Calculated properties

Sn₂S₃, 2D sheet by r²SCAN -> lattice parameter along the a axis 3.710 Å, b 10.66 Å, thickness between the outermost atoms 3.801 Å
CuYCaTe₃ (space group Cmcm, orthorhombic), Ba dopant on an Y site (Ba_Y), 1 in 6 by r²SCAN -> lattice parameter along the a axis 4.284 Å, b 14.21 Å, cell parameter along the c axis 11.63 Å, average distance from the dopant site to its 6 nearest neighbors 3.304 Å, volume change per atom 2.874 %
ScMg₇ (space group Fm3̄m, cubic), Hf dopant on a Sc site (Hf_Sc), 1 in 8 by r²SCAN -> lattice parameter along the a axis 9.024 Å, average distance from the dopant site to its 12 nearest neighbors 3.146 Å, volume change per atom -0.394 %
HfBeSi (space group P6₃/mmc, hexagonal) by r²SCAN -> lattice parameter along the a axis 3.693 Å, cell parameter along the c axis 7.116 Å, calculated density 8.519 g cm⁻³, mean NN distance 2.347 Å, minimum nearest-neighbour distance 2.132 Å
Au3Cu7 (space group C2/m) by r²SCAN -> lattice parameter along the a axis 13.63 Å, b 3.763 Å, cell parameter along the c axis 5.334 Å, calculated density 12.87 g cm⁻³, mean NN distance 2.611 Å, lattice angle β of the conventional cell 102.2 °
BiAlS₂ (space group P2/c, monoclinic) by r²SCAN -> lattice parameter along the a axis 8.429 Å, b 3.518 Å, cell parameter along the c axis 6.119 Å, calculated density 5.654 g cm⁻³, mean NN distance 2.504 Å, lattice angle β of the conventional cell 103.7 °
WCoP₂ (space group P6₃/mmc, hexagonal), Cu dopant on a Co site (Cu_Co), 1 in 8 by r²SCAN -> lattice parameter along the a axis 3.303 Å, cell parameter along the c axis 11.18 Å, average distance from the dopant site to its 6 nearest neighbors 2.341 Å, volume change per atom 1.040 %
Ir₃Fe (space group P4/mmm, tetragonal), Cd dopant on an Ir site (Cd_Ir) (site 1 of 2), 1 in 24 by GGA-PBEsol -> lattice parameter along the a axis 3.778 Å, cell parameter along the c axis 3.781 Å, average distance from the dopant site to its 12 nearest neighbors 2.733 Å, volume change per atom 0.964 %
GaPt₂Ti₃ (space group P4/mmm, tetragonal) by r²SCAN -> lattice parameter along the a axis 2.808 Å, cell parameter along the c axis 11.66 Å
Al₃SrSi (space group I4mm, tetragonal), Ge dopant on a Si site (Ge_Si), 1 in 5 by r²SCAN -> lattice parameter along the a axis 4.457 Å, cell parameter along the c axis 10.72 Å, average distance from the dopant site to its 5 nearest neighbors 2.652 Å, volume change per atom 0.476 %
Zn₂CdSe₃ (space group P3m1, trigonal) by r²SCAN -> lattice parameter along the a axis 4.103 Å, cell parameter along the c axis 10.16 Å, calculated density 5.380 g cm⁻³, mean NN distance 2.480 Å, minimum nearest-neighbour distance 2.440 Å
Ta₂Zr₃Ge₃ (space group P6₃/mcm, hexagonal), Y dopant on a Zr site (Y_Zr), 1 in 12 by r²SCAN -> lattice parameter along the a axis 7.935 Å, cell parameter along the c axis 5.454 Å, average distance from the dopant site to its 15 nearest neighbors 3.228 Å, volume change per atom 0.921 %